According to MACE-MPA-0 (machine-learned potential), La12AlLu2YO4 (Pmm2) has a formation energy from the elements of -1.23 eV per atom.
According to MACE-MPA-0 (machine-learned potential), AlGaAsSb (Pmm2) has a formation energy from the elements of -0.28 eV per atom.